{"formula": "K2Co3V2O8(OH)2", "sg": "C2/m", "xc": "r2SCAN+U", "degree of spin polarisation of a current flowing in the best direction [%]": 0.0, "max. AM spin splitting [eV]": 0.00, "average AM spin splitting [eV]": 0.000}
{"formula": "Cu3O4", "sg": "P21/c", "xc": "r2SCAN", "degree of spin polarisation of a current flowing in the best direction [%]": 0.0, "max. AM spin splitting [eV]": 0.00, "average AM spin splitting [eV]": 0.000}
{"formula": "AgCuF4", "sg": "P21/c", "xc": "r2SCAN", "degree of spin polarisation of a current flowing in the best direction [%]": 0.0, "max. AM spin splitting [eV]": 0.00, "average AM spin splitting [eV]": 0.000, "E(lowest non-altermagnetic order) − E(lowest altermagnetic order) [meV per magnetic atom]": -6.7}
{"formula": "monoclinic chromium niobium sulfide (CrNb2S4)", "sg": "Cc, #9", "xc": "r2SCAN+rVV10", "degree of spin polarisation of a current flowing in the best direction [%]": 0.0, "max. AM spin splitting [eV]": 0.00, "average AM spin splitting [eV]": 0.000, "E(lowest non-altermagnetic order) − E(lowest altermagnetic order) [meV per magnetic atom]": -38.1}
{"formula": "monoclinic calcium platinum rhodium oxide (Ca2PtRhO6)", "sg": "P21/c, #14", "xc": "r2SCAN", "degree of spin polarisation of a current flowing in the best direction [%]": 0.0, "max. AM spin splitting [eV]": 0.00, "average AM spin splitting [eV]": 0.000, "E(lowest non-altermagnetic order) − E(lowest altermagnetic order) [meV per magnetic atom]": -4.1}
{"formula": "triclinic K2Co(SeO4)2·2H2O", "sg": "P-1, #2", "xc": "r2SCAN+U", "degree of spin polarisation of a current flowing in the best direction [%]": 0.0, "max. AM spin splitting [eV]": 0.00, "average AM spin splitting [eV]": 0.000}
{"formula": "Mo3SeBr7", "sg": "P3m1", "xc": "r2SCAN+U+rVV10", "degree of spin polarisation of a current flowing in the best direction [%]": 0.0, "max. AM spin splitting [eV]": 0.00, "average AM spin splitting [eV]": 0.000}
{"formula": "RuO(PO4)", "sg": "C2/c", "xc": "r2SCAN", "degree of spin polarisation of a current flowing in the best direction [%]": 0.0, "max. AM spin splitting [eV]": 0.00, "average AM spin splitting [eV]": 0.000, "E(lowest non-altermagnetic order) − E(lowest altermagnetic order) [meV per magnetic atom]": -30.8}
{"formula": "monoclinic nickel(III) fluoride", "sg": "C2/c, #15", "xc": "r2SCAN+U", "degree of spin polarisation of a current flowing in the best direction [%]": 0.0, "max. AM spin splitting [eV]": 0.00, "average AM spin splitting [eV]": 0.000, "E(lowest non-altermagnetic order) − E(lowest altermagnetic order) [meV per magnetic atom]": -56.6}
{"formula": "LiFeScS3", "sg": "Cmc21", "xc": "r2SCAN+rVV10", "degree of spin polarisation of a current flowing in the best direction [%]": 0.0, "max. AM spin splitting [eV]": 0.00, "average AM spin splitting [eV]": 0.000, "E(lowest non-altermagnetic order) − E(lowest altermagnetic order) [meV per magnetic atom]": -133.1}
{"formula": "monoclinic rubidium iron oxide (Rb3FeO3)", "sg": "C2/m, #12", "xc": "r2SCAN", "degree of spin polarisation of a current flowing in the best direction [%]": 0.0, "max. AM spin splitting [eV]": 0.00, "average AM spin splitting [eV]": 0.000}
{"formula": "rhombohedral gallium chromium oxide (GaCrO3)", "sg": "R3c, #161", "xc": "r2SCAN+U", "degree of spin polarisation of a current flowing in the best direction [%]": 0.0, "max. AM spin splitting [eV]": 0.00, "average AM spin splitting [eV]": 0.000, "E(lowest non-altermagnetic order) − E(lowest altermagnetic order) [meV per magnetic atom]": -23.4}